Computed values

Within PBEsol, In₃Ag₅S₄ (Cm, monoclinic) (1 GPa) is found to have a lattice constant a of 8.405 Å, a lattice constant b of 7.004 Å, a lattice constant c of 10.14 Å, a density of 5.797 g/cm³, a mean distance to the nearest neighbour of 2.431 Å and a shortest distance from S to its first shell of neighbours of 2.342 Å.